DFT results

When the (01$\bar{1}$2) surface plane of rhombohedral Al$_{2}$B$_{2}$BaO$_{7}$ (#155) (B-terminated, with O beneath) is calculated with r2SCAN meta-GGA, the surface energy per unit area is 1.40 J/m².
We ran r²SCAN+rVV10 on the (001) surface plane of triclinic AlCCl$_{4}$CuO (#2) (Cl-terminated, with Cl and CuAlCO beneath) and found that its surface energy per unit area is 0.18 J/m².
We ran r2SCAN meta-GGA on the (103) surface plane of orthorhombic Cu$_{2}$Ga$_{5}$Sr (#71) (Cu-terminated, with 2 Ga beneath) and found that its surface energy per unit area is 0.73 J/m².
When the (101) surface of CaMgAu (Pnma) (ending in CaAu over Ca) is calculated with r2SCAN meta-GGA, the surface energy per unit area is 0.75 J/m².
We ran r²SCAN+U on the (11$\bar{2}$0) surface plane of rhombohedral Ca$_{3}$MnNiO$_{6}$ (#167) (terminated by 2 Ca, with 2 O beneath) and found that its surface energy per unit area is 1.21 J/m².
We ran r2SCAN meta-GGA on the (001) surface plane of orthorhombic perovskite O$_{3}$SrZr (#62) (terminated by 2 O, with O beneath) and found that its surface energy per unit area is 1.32 J/m².
We ran r2SCAN meta-GGA on the (001) surface plane of orthorhombic Rh$_{3}$Si$_{4}$ (#62) (Si-terminated, with Rh (out of RhSi), a half layer of Rh, Si, Si, Si (out of RhSi), Rh and Si beneath) and found that its surface energy per unit area is 1.93 J/m².
We ran r2SCAN meta-GGA on the (100) surface plane of orthorhombic AsLaNNi$_{2}$ (#63) (AsLaNNi2-terminated, with AsLaNNi2 beneath) and found that its surface energy per unit area is 1.40 J/m².
We ran r2SCAN meta-GGA on the (0001) surface plane of rhombohedral Cu$_{2}$Mn$_{3}$NiO$_{8}$ (#166) (terminated by a half layer of Ni, with Cu beneath) and found that its surface energy per unit area is 1.17 J/m².
We ran r2SCAN meta-GGA on the (110) surface plane of monoclinic CaGeO$_{5}$Ti (#15) (O-terminated, with CaGeO beneath) and found that its surface energy per unit area is 1.10 J/m².
We ran r2SCAN meta-GGA on the (10-1) surface of AuAsO4 (C2/c) (ending in O over O and AuAs) and found that its surface energy per unit area is 0.67 J/m².
When the (101) surface plane of tetragonal N$_{3}$YZr$_{2}$ (#139) (terminated by a half layer of N, with Zr, N and Y beneath) is calculated with r2SCAN meta-GGA, the surface energy per unit area is 2.35 J/m².